Simulation summary

unsupported 6-cation-layer ZrO2 (010) slab cleaved from the monoclinic P21/c phase, ε_xx = ε_yy = -3%, clean slab | r²SCAN+rVV10 (remark: not checked against measurements) | in-plane cation–anion polar displacement magnitude δ_∥ at the film center 0.035 Å | mid-film cation–anion polar displacement (out-of-plane magnitude) 0.000 Å